DFT results

Task: estimate the MACE-MPA-0 (machine-learned potential) result for Ga2AlN3 in Cc, No. 9.
Answer: volume 11.3 Å³/atom

Q: What does PET-OMAD-S (machine-learned potential) give for Mg4SSeTe2 in I4/mmm, No. 139?
A: The transverse speed of sound in a polycrystal is 2.784 km/s and the elastic Debye temperature is 326.2 K.

Q: What does rev-vdW-DF2 give for WNb2ReS8 in Pmm2, No. 25?
A: The volume is 18.3 Å³/atom.

Task: estimate the DFT-LDA result for CuPt-ordered In2PAs (remark: without LO-TO splitting).
Answer: top optical phonon 311 cm-1